Formula, Space group, System, Functional, Remark, Result
HfRh2Zn, P4/mmm, "neutral Zn monovacancy, 32-atom supercell, referenced to the pure elements", hybrid DFT (HSE06), doubtful: it includes the strain energy of another functional's geometry, defect formation energy 2.47 eV
WInO4, P-3m1, -, hybrid DFT (HSE06), -, computed VBM–CBM gap 5.21 eV
Pd5CuIn4, P4/mmm, -, SOGGA, doubtful: it includes the strain energy of another functional's geometry, E_f -0.47 eV per atom
AlGaBi2V4O16, P1, -, PET-MAD-S 1.6+D3(BJ) (machine-learned potential), -, compression modulus 91 GPa